Computed values

ZnInGaO₄ (R3m), vanadium-for-In substitution, ordered cell, defect charge +1, 1 unpaired spin by r²SCAN => displacement of V from the lattice site 0.06 Å